First-principles data

monoclinic tungsten trioxide (WO₃) (space group P2₁/c), ruthenium in an interstitial position (Ruᵢ), Δμi = 0 for all elements, relative to the elemental phases; HSE06 (remark: a lower state may be missing; an unsure finite-size correction; a hybrid suits this metal reservoir poorly; not checked against measurements); E_f(q = +6, EF = E_VBM): -10.31 eV
ordered Hf₀.₅Zr₀.₅O₂ (space group P-1), hafnium-site tungsten (W_Hf), chemically ordered alloy, growth conditions giving the lowest formation energy, Δμ(W) = 0 eV, Δμ(Hf) = -5.11 eV with respect to elemental W and Hf; r²SCAN with HSE06 band edges (remark: not checked against measurements); E_f(q = -3, EF = E_VBM): 16.19 eV
cubic ordered ZnSe₀.₂₅S₀.₇₅ (space group P-43m), molybdenum in an interstitial position (Moᵢ), chemically ordered alloy, growth conditions giving the lowest formation energy, Δμ(Mo) = 0 eV with respect to elemental Mo; r²SCAN with HSE06 band edges (remark: a lower state may be missing; not checked against measurements); E_f(q = +2, EF = E_VBM): 1.01 eV; E_f(q = +1, EF = E_VBM): 2.59 eV; E_f(q = 0, EF = E_VBM): 5.03 eV; E_f(q = -1, EF = E_VBM): 7.93 eV; ΔHf (EF = E_VBM + Eg/2): 4.05 eV
stibnite (antimony trisulfide), tungsten in an interstitial position (Wᵢ), under the most favourable growth conditions for the dopant, Δμ_W = -1.68 eV relative to the elemental phase; r²SCAN+rVV10 with HSE06 band edges (remark: a lower state may be missing; not checked against measurements); E_f(q = -2, EF = E_VBM): 6.75 eV; E_f(q = -3, EF = E_VBM): 8.29 eV; E_f(q = -4, EF = E_VBM): 9.71 eV
InAl7N8 (space group Cm), Ba on In's site, an ordered alloy, with chemical potentials relative to the elements of -2.6 eV for Ba and 0 eV for In; r²SCAN with HSE06 band edges (remark: not converged with the cell's size; an unsure finite-size correction; not checked against measurements); E_f(q = +3, EF = E_VBM): 5.70 eV
luzonite Ga₀.₇₅Al₀.₂₅As, oxygen in an interstitial position (Oᵢ), chemically ordered alloy, growth conditions giving the lowest formation energy, Δμ(O) = -4.68 eV with respect to elemental O; r²SCAN with HSE06 band edges (remark: a lower state may be missing; not checked against measurements); E_f(q = 0, EF = E_VBM): 3.12 eV; E_f(q = -2, EF = E_VBM): 5.82 eV; ΔHf (EF = E_VBM + Eg/2): 3.12 eV
MgZn3Se4 (space group P-43m), Ru on Zn's site, an ordered alloy, in the growth that favours it most, with chemical potentials relative to the elements of 0 eV for Ru and -0.92 eV for Zn; r²SCAN with HSE06 band edges (remark: not checked against measurements); E_f(q = +2, EF = E_VBM): 0.73 eV; E_f(q = +1, EF = E_VBM): 1.31 eV; E_f(q = 0, EF = E_VBM): 2.33 eV; E_f(q = -1, EF = E_VBM): 4.42 eV; E_f(q = -2, EF = E_VBM): 7.68 eV; ΔHf (EF = E_VBM + Eg/2): 2.33 eV
zinc-blende InP (space group F-43m), Ce on In's site, in the growth that favours it most, with chemical potentials relative to the elements of -2.79 eV for Ce and 0 eV for In; r²SCAN+rVV10 with HSE06 band edges (remark: not checked against measurements); E_f(q = +1, EF = E_VBM): 1.82 eV; E_f(q = 0, EF = E_VBM): 2.08 eV; E_f(q = -1, EF = E_VBM): 4.38 eV; ΔHf (EF = E_VBM + Eg/2): 2.08 eV
tetragonal ordered Mg₀.₅Zn₀.₅Se (space group P-4m2), magnesium-site phosphorus (P_Mg), ordered compound, μi set to the pure elements; HSE06 (remark: not checked against measurements); E_f(q = -1, EF = E_VBM): 7.39 eV
ordered Mg0.5Zn0.5O (space group Pmc2_1), K substitutional on Zn, atomically ordered alloy, growth limit most favourable to defect formation, potassium and zinc chemical potentials of -1.68 and -2.18 eV, respectively, measured from the elements; r²SCAN with HSE06 band edges + a polaron self-interaction correction (remark: the host itself is unstable; the chemical potentials are unsure; not converged with the cell's size; not checked against measurements); E_f(q = 0, EF = E_VBM): 2.78 eV
ferroelectric LiNbO3 (space group R3c), interstitial F, in the growth that favours it most, with chemical potentials relative to the elements of -3.11 eV for F; r²SCAN with HSE06 band edges (remark: a lower state may be missing; not checked against measurements); E_f(q = +4, EF = E_VBM): -3.31 eV; E_f(q = 0, EF = E_VBM): 3.63 eV; E_f(q = -1, EF = E_VBM): 5.27 eV; ΔHf (EF = E_VBM + Eg/2): 2.76 eV
rhombohedral barium titanate (space group R3m), molybdenum in an interstitial position (Moᵢ), Δμi = 0 for all elements, relative to the elemental phases; HSE06 (remark: a lower state may be missing; the guest may have taken a host atom's site; a hybrid suits this metal reservoir poorly; not checked against measurements); E_f(q = +5, EF = E_VBM): -7.31 eV; E_f(q = +4, EF = E_VBM): -5.02 eV; E_f(q = +3, EF = E_VBM): -2.41 eV
orthorhombic silicon carbodiimide nitride (Si₂CN₄) (space group Aea2), titanium in an interstitial position (Tiᵢ), Δμi = 0 for all elements, relative to the elemental phases; HSE06 (remark: a lower state may be missing; a hybrid suits this metal reservoir poorly; not checked against measurements); E_f(q = -1, EF = E_VBM): 4.57 eV; E_f(q = -2, EF = E_VBM): 8.67 eV; E_f(q = -3, EF = E_VBM): 14.37 eV
Si2ON2 (space group Cmc21), interstitial Al, in the growth that favours it most, with chemical potentials relative to the elements of -1.27 eV for Al; r²SCAN with HSE06 band edges (remark: a lower state may be missing; an unsure finite-size correction; not checked against measurements); E_f(q = -4, EF = E_VBM): 28.47 eV
cubic ceria, boron in an interstitial position (Bᵢ), at Δμ(B) = 0 eV vs. the element; r²SCAN with HSE06 band edges + a polaron self-interaction correction (remark: a lower state may be missing; not checked against measurements); E_f(q = +2, EF = E_VBM): -4.60 eV
cubic ordered In₀.₂₅Al₀.₇₅P (space group P-43m), aluminum-site tin (Sn_Al), chemically ordered alloy, growth conditions giving the lowest formation energy, Δμ(Sn) = 0 eV, Δμ(Al) = -1.39 eV with respect to elemental Sn and Al; r²SCAN with HSE06 band edges (remark: not checked against measurements); E_f(q = +1, EF = E_VBM): -1.13 eV; E_f(q = -1, EF = E_VBM): 3.85 eV; ΔHf (EF = E_VBM + Eg/2): 0.07 eV